First-principles data

Calculations on Ru(tmm)(CO)3 adsorbed on Ru(10-15) precovered with 2.4 tmm per nm² (1.69 nm² cell, tmm: trimethylenemethane) with r²SCAN+rVV10//rev-vdW-DF2 (remark: the same calculation in rev-vdW-DF2 missed its lab check on clean surfaces; a ligand is bound by another atom than usual) yield an adsorption energy ΔE_ads (exothermic negative) of -3.92 eV. Calculations on NH3 on NH-precovered Rh(211) (9.4 NH/nm²) (1.07 nm² cell) with r²SCAN+rVV10//rev-vdW-DF2 (remark: the same calculation in rev-vdW-DF2 missed its lab check on clean surfaces; the slab's lower magnetic state isn't used) yield an adsorption energy ΔE_ads (exothermic negative) of -0.56 eV.